vdW-DF3-opt1 gives the Cd_Ag defect in AgCu2PS4 (Pmn2_1) (1/4 substitution) (remark: doubtful: it includes the strain energy of another functional's geometry) a ΔE_sub of 0.45 eV.

PET-MAD-S 1.6 (machine-learned potential) gives the P_Si defect (site 1 of 4) in PbSi2C3 (P3m1) (1/12 substitution) a ΔE_sub of 0.97 eV.

r2SCAN gives a neutral Mn vacancy in Nb2Mn3Rh (P63/mmc) (36-atom cell, from the pure elements) a defect formation enthalpy ΔHf of 2.11 eV.

SevenNet-0+D3(BJ) (machine-learned potential) predicts that the Sb_Bi[0] defect (site 1 of 3) in Bi5Sb7 (Cm) (in the bismuth-rich limit, using a cell of 36 atoms) has a defect formation enthalpy ΔHf of 0.00 eV.

MACE-MPA-0+D3(BJ) (machine-learned potential) predicts that the Vac_O[0] defect in InPO4 (I4_1/amd) (36-atom supercell, referenced to the pure elements) has a defect formation enthalpy ΔHf of 4.30 eV.

r²SCAN+D3(BJ) predicts that a 2D slab of InSe2 (C2/m) (2L) has a VBM depth below vacuum of 5.86 eV.

HISS gives a 2D slab of HfVS2Se2 (Pm) (2L) a DOS within ~0.2 eV of EF of 0.208 states/eV per atom, a spin polarization near the Fermi level of 47.07 % and a maximum local spin moment of 1.714 μ_B.

PBEsol gives the (11-20) surface of ordered In0.4Al0.6P (R3m) (slab thickness = 4.0 Å) a mean NN distance of 2.355 Å, a film thickness t from the outermost nuclear positions of 2.731 Å and a shortest nearest-neighbor distance of 2.292 Å.